Compound  Symmetry  System  Theory  Remark  Result  experiment
gas-phase reaction GaMe2(NHtBu) → GaMe2(NH2) + Me2C=CH2  -  -  PBE0-D3(BJ)  not checked against measurements  heat of reaction at 298 K (ΔH, negative if exothermic) 65.0 kJ mol⁻¹; ΔrS(298 K, 1 bar) 188 J/(mol K)  -
gaseous SnCl2(NMe3)  -  name: dichloro(trimethylamine)tin  binary-encounter-Bethe (BEB) theory on Hartree-Fock orbitals with an ωB97M-V threshold  not checked against measurements  total ionisation cross section σ_ion for 10 eV electrons 0.299 Å²; total ionisation cross section σ_ion for 12 eV electrons 0.951 Å²; total ionisation cross section σ_ion for 15 eV electrons 3.25 Å²; total ionisation cross section σ_ion for 20 eV electrons 7.79 Å²; total ionisation cross section σ_ion for 30 eV electrons 14.2 Å²; total ionisation cross section σ_ion for 50 eV electrons 19.4 Å²  -
In-Ga-Zn oxide (amorphous, 2:1:1 metal atomic ratio)  -  O atom (bonded to 1 In and 3 Zn at 1.93 to 2.24 Å), pristine, quenched model 6  LAK on r2SCAN geometries  such values missed their lab check; a learned potential made the glass  ¹⁷O NMR quadrupolar coupling parameter C_Q 4.20 MHz  -
a-In-Zn-O (cation ratio In:Zn = 1:2)  -  O atom (bonded to 1 In and 3 Zn; 3.97 Å from the defect) at an O vacancy (charge 0; the missing O was bonded to 4 In; nearest metals In at 1.7 Å, In at 1.8 Å, In at 2.5 Å, Zn at 2.9 Å and In at 2.9 Å)  HSE06 on r2SCAN geometries  such values missed their lab check; a learned potential made the glass; includes a lasting rearrangement of the glass  ¹⁷O NMR quadrupolar coupling parameter C_Q -2.86 MHz  -
bilayer of α-In2Se3-type Ga2Se3 (fourfold side down) in AbBcA BaAcB stacking  -  atomic planes listed from the bottom, A/B/C for anions and a/b/c for cations  r2SCAN+rVV10  not checked against measurements  electrostatic potential offset between vacuum plateaus (top minus bottom) -2470.4 mV; electron transfer between the layers (positive when the upper layer gains electrons) -2.54 ×10¹² cm⁻²  -
Si(100)-(2×1), with one F on each dimer atom  -  Hf atom (in Cl3Hf; bonded to 3 Cl, and to 3 F of the surface) of reacted HfCl4 (split into Cl3FHf (with F from the slab, on F) and Cl (on Si)), coverage 0.85 per nm²  r2SCAN+rVV10  other products may be lower  minimum bond distance r_min(Hf–Cl) 2.30 Å; Hf-Cl bond length (max) 2.36 Å; shortest Hf–F bond length to the surface 1.92 Å; distance from Hf to the farthest surface F atom bonded to it 2.60 Å; z − z(top heavy atom of the adsorbate-free surface) 1.4 Å  -
In-Ga-Zn oxide (amorphous, 1:1:4 metal atomic ratio)  -  Zn atom (bonded to 4 O; 3.28 Å from the defect) at interstitial H (charge +1; as a hydroxyl; nearest metals Zn at 2.4 Å, Ga at 2.5 Å, Zn at 2.7 Å, Zn at 2.7 Å and Zn at 2.7 Å)  LAK on r2SCAN geometries  such values missed their lab check; a learned potential made the glass; includes a lasting rearrangement of the glass  ⁶⁷Zn quadrupole coupling constant (C_Q) -18.7 MHz  -
A-La2O3  -  Bi_La defect  DD-RSH-CAM  spin-orbit coupling matters here, and is left out; r2SCAN misplaces the host's 4f levels; the host's gap may be too wide  ε(0/3−) − Ev 4.68 eV; Ec − ε(0/3−) 1.61 eV; ε(3−/4−) − Ev 4.91 eV; Ec − ε(3−/4−) 1.37 eV  -
Ti on the Al site at the coincidence interface between NiAl(110) and O-terminated α-quartz SiO2(0001)  -  A = 1.74 nm² per solute, coincidence lattice of 15:8 surface meshes, azimuthal rotation 30°, SiO2 strained by 2.9% and 0.8%  RPBE  the same calculation in r2SCAN missed its lab check; an idealized interface, with no sites tried inside the SiO2; the partner has distorted; the conductor would break within itself first; the fracture surfaces are metastable; the bare oxygen-rich face may have a lower form  free-surface minus interface segregation energy per solute atom (Rice-Wang, negative = embrittling), with the solute on the NiAl fracture surface 0.84 eV  -
fcc Ag  -  -  RPBE  -  lattice parameter a 4.211 Å  a = 4.085 Å
MnP-type NiSi(010) under a thin melt-quenched TiN layer  -  layer of 44 atoms per nm², mean of 2 samples, 114 Å² surface cell  LAK + Boltzmann transport  the same calculation in r2SCAN missed its lab check on pure metals; a learned potential made the layer; so thin a layer can crystallize, which makes the result depend on the cell; a lower electronic state was found but not used  1 − p, with p the Fuchs specularity parameter (0 for specular reflection) 0.903; ⟨Δρ·d⟩ per surface, average over current directions, thick film 19.65 μΩ cm nm; thickness-normalised excess resistivity Δρ·d for one surface of a thick film, current in the [100] direction 15.36 μΩ cm nm; thickness-normalised excess resistivity Δρ·d for one surface of a thick film, current in the [001] direction 23.94 μΩ cm nm  -
α-cristobalite SiO2(101) with 4.9 single Si-OH groups per nm²  -  reaction O-Zr(NMe2)3* + NH3 → O-Zr(NH2)(NMe2)2* + HNMe2 (co-reactant's ligand exchange; following O-H* + Zr(NMe2)4 → O-Zr(NMe2)3* + HNMe2; the grafted Zr is bonded to one O and one OH of the surface), 1.63 nm² supercell  transition-state theory on HSE06-D3(BJ)//r2SCAN+rVV10  r2SCAN+rVV10 missed its lab check on barriers; a barrierless path may exist; a lower path may exist  lg(r/s⁻¹) per free surface site, gas → TS, 1 Torr, 100 °C -5.2; lg(r/s⁻¹) per free surface site, gas → TS, 1 Torr, 200 °C -3.8; lg(r/s⁻¹) per free surface site, gas → TS, 1 Torr, 300 °C -2.9; lg(r/s⁻¹) per free surface site, gas → TS, 1 Torr, 400 °C -2.2; log10 of the surface reaction rate constant in s⁻¹, starting from the adsorbed state, at 100 °C -1.9; log10 of the surface reaction rate constant in s⁻¹, starting from the adsorbed state, at 200 °C 1.0  -
θ-Al2O3  C2/m  vacancy of O next to a vacancy of O, in its lowest form at each charge  DD-r2SCAN  not checked against measurements  Ω_rel at q = 0 -3.8 Å³; slope of the defect formation energy versus biaxial strain in the (001) plane (tensile positive) for charge state 0 125 meV/%; formation energy change per unit tensile strain under [100] uniaxial stress, defect charge 0 -27 meV/%  -
the aqueous cleavage of the Zn-O bond of Zn(OH)(H2O)2-OSn(OH)3 (a cluster model of an oxide of In, Ga, Zn or Sn, such as IGZO or ITO) by HF2⁻  -  3 further explicit waters, etchant at 1 mol/L, a path on which the metal first binds the new group  ωB97M-V/SMD//B3LYP-D4  this method missed its lab check; the change with temperature is unreliable; the metal has fewer neighbors than in many solids, so may react far more easily than its film; the metal may hold too few waters; ωB97M-V's barriers on metals are below measured ones; forms with a further bridge, which can be much lower, were left out  Gibbs free energy of activation ΔG‡ at 80 °C for the greatest climb from the reactants or any previously reached minimum 35.2 kJ mol⁻¹; decadic logarithm of the Eyring–Polanyi rate per bond in s⁻¹ at 80 °C with etchant at 1 mol dm⁻³ 7.7  -
CCHCHCHCC* → CCCHCHCC* + H* on Mo(111)  -  -  harmonic transition-state theory on optB88-vdW//rev-vdW-DF2  the same calculation in rev-vdW-DF2 missed its lab check on barriers  lg(k_fwd/s⁻¹) at 200 °C 7.1; lg(k_fwd/s⁻¹) at 300 °C 8.2; lg(k_fwd/s⁻¹) at 400 °C 9.0; log10 of the reverse reaction rate per site in s⁻¹ at unit coverages and 300 °C 2.7  -
CH3CH(CH3)NCCH2(a) → CH3CH(CH3)N(a) + CH2C(a), NiAl(110), Al/Ni termination  -  -  RPBE//rev-vdW-DF2  not checked against measurements  reaction energy at infinite separation of the adsorbed species -0.21 eV  -
AlMe2Cl adsorbed on 4H-SiC(0001), with one H on each top Si atom  -  coverage 1.02 × 10¹⁴ cm⁻², molecular state  RPBE-D3//r2SCAN+rVV10  not checked against measurements; counts from the monomer, though the vapour can be largely dimers  E_ads (negative for stable adsorption) -0.40 eV  -
F⁻ attack on a Si(NH2)3-CH2SiH3 cluster representing SiCN with Si–C bond rupture in aqueous medium  -  3 additional explicit water molecules, 1 M etchant, associative mechanism  DLPNO-CCSD(T)/CBS//B3LYP-D4 plus ωB97M-V/SMD solvation  this method missed its lab check  G_rel of the reactant complex (RC) at 25 °C, with the infinitely separated reactants set to zero 29.7 kJ mol⁻¹; ΔG of TS1 for Si-F bond formation at 25 °C with respect to the separate reactants 78.5 kJ mol⁻¹; ΔGIM relative to the sum of the isolated reactants (adduct intermediate, T = 25 °C) 62.6 kJ mol⁻¹; relative free energy of TS2 at 25 °C (Si-C cleavage and H transfer, separated reactants taken as zero) 148.9 kJ mol⁻¹; relative Gibbs energy of the post-reaction complex (25 °C, separated reactants as zero) -41.6 kJ mol⁻¹  -
In-Ga-Zn oxide (amorphous, 2:2:1 metal atomic ratio)  -  O atom (bonded to 3 In and 1 Ga at 1.88 to 2.61 Å), pristine, quenched model 1  r2SCAN meta-GGA  such values missed their lab check; a learned potential made the glass  ¹⁷O NMR quadrupolar coupling parameter C_Q -3.65 MHz; asymmetry parameter of the nuclear quadrupole interaction 0.37  -
an extra K atom in hydrogenated amorphous silicon, with 10% H  -  charge +1, mean over cells  PBEsol on r2SCAN geometries  not checked against measurements; a learned potential made the glass; charge or spin leaves the guest in some cells; a saddle is unconfirmed; a lower path may be missing  migration barrier over 10 Å from the lowest-energy site 2.89 eV  -
the reaction Ru(PF3)5* → Ru(PF3)4* + PF3* on Ru(0001)  -  -  RPBE//rev-vdW-DF2  the saddle is mainly another motion than the bond's breaking  transition-state level on the energy profile, with the gas-phase reactant as zero 2.06 eV  -
polar Pca2₁ phase of ZrO2 with 6.25 cat.% Sc and compensating vacancies on 1.56% of O sites  -  on a (001) polar-phase template at -2% epitaxial strain, in its own energetically favored orientation, one Zr30Sc2O63 quasirandom configuration  r2SCAN+rVV10  -  effective coordination number of Sc 6.2; average length of bonds to Sc 2.136 Å; effective coordination number of Zr 6.7; average length of bonds to Zr 2.140 Å; effective coordination number of O 3.4; average length of bonds to O 2.139 Å  -
TaSi2  #180  Ge_Si defect, element-rich limits at μi = μi(pure element) or where a vacancy formation energy reaches zero, other compounds neglected  PBEsol on r2SCAN geometries  not checked against measurements  Ge impurity formation energy in the Ta-rich limit, referenced to bulk Ge -0.37 eV; Ge impurity formation energy in the Si-rich limit, referenced to bulk Ge 0.50 eV  -
gaseous CrF2  -  name: chromium difluoride  ωB97X-D3(BJ)  -  Cr partial atomic charge (Hirshfeld) 0.70 e; Hirshfeld net atomic charge on each fluorine -0.35 e; Cr Hirshfeld spin population 3.89; per-atom F Hirshfeld spin population 0.06  -
bare W(110) surface  -  tetrakis(dimethylamido)hafnium adsorbed on a full inhibitor layer of 1,2,4-triazole (bound by triazole → C2H3N3*; 2.7 per nm²), less one molecule per cell,, surface cell area 1.48 nm²  optB88-vdW//r2SCAN+rVV10  not checked against measurements  molecular adsorption energy (negative if bound) -1.81 eV  -
unsupported 8-cation-layer (101) slab cleaved from ferroelectric o-HfO2 (Pca21)  -  polar c axis, 1×2 supercell, 1 OH⁻ adsorbed on the positive surface and as many H⁺ on the negative surface per 73 Å² cell  r2SCAN+rVV10  not checked against measurements  ⟨d_bond⟩ in cation layer 7 from the P+ face 2.113 Å; ⟨d_bond⟩ in cation layer 8 from the P+ face 2.066 Å  -
amorphous TiO2 with 4.1×10¹⁴ OH/cm²  -  reaction O-[C5H13O2Si]* + MoO2Cl2 → O-MoOCl2(O[C5H13O2Si])* at a full inhibitor layer of trimethoxy(propyl)silane (bound by Si(nPr)(OMe)3 + H* → SiC5H13O2* + CH4O; 2.0 per nm²), less one molecule per cell,, surface cell area 1.46 nm²  HSE06-D3(BJ)//r2SCAN+rVV10  not checked against measurements; from a constrained structure, not a true saddle; one patch of a glass that a learned potential made  ETS − E(separated reactants) -0.28 eV; energy barrier with respect to the adsorbed state 1.19 eV  -
free pair of neutral bromine and lead atoms  -  most stable electronic state found within the spin-unrestricted approach  scalar-relativistic r2SCAN  -  expectation value of S² at a separation of 0.8 Å 0.77; expectation value of S² at a separation of 0.9 Å 0.77; expectation value of S² at a separation of 1 Å 0.76; expectation value of S² at a separation of 1.1 Å 0.76; expectation value of S² at a separation of 1.2 Å 0.76; expectation value of S² at a separation of 1.3 Å 0.76  -
gas-phase dissociative ionization e⁻ + Ti(SiH3)(OMe)3 → Ti(SiH3)(OMe)2⁺ (rearranged) + OCH3 + 2 e⁻  -  -  ωB97M-V//ωB97X-D3(BJ)  not checked against measurements; a ground state's spin is unsure  minimum energy thermochemically required for the reaction at 0 K 10.82 eV  -
amorphous In-Ga-Zn oxide (In:Ga:Zn = 1:1:2)  -  O atom (bonded to 3 In and 1 Zn; 3.38 Å from the defect) at interstitial H (charge -1; as a hydroxyl; nearest metals Ga at 2.3 Å, Zn at 2.4 Å, Zn at 2.5 Å, Ga at 2.6 Å and In at 2.8 Å)  HSE06 on r2SCAN geometries  such values missed their lab check; a learned potential made the glass; metals trap two of the electrons, and in HSE06 such forms are almost never as stable as charge +1; includes a lasting rearrangement of the glass  ¹⁷O NMR quadrupolar coupling parameter C_Q -1.39 MHz  -
aqueous-phase reaction between Si(OH)(CH3)2(OSiH3) and HF forming SiF(OH)(CH3)2 and SiH3(OH)  -  in pure water, 1 M undissociated molecules, continuum solvation only  LC-ωPBE-D3(BJ)/SMD//B3LYP-D4  checked against only a few measurements; the continuum hydrates HF too weakly  ΔG of reaction (25 °C) -32.8 kJ mol⁻¹  -
HCO(ads) on Al-terminated CuAl2(001), θ phase  -  -  rev-vdW-DF2  -  closest C(ads)–Al(surf) contact 2.04 Å; closest O(ads)–Al(surf) contact 1.77 Å; intra-adsorbate C–H bond length 1.10 Å; intra-adsorbate C–O bond length 1.41 Å  -